DFT results

With DFT (r2SCAN), we obtain for Pd₂Au₇ (space group P-31m) a bulk modulus of 161 GPa.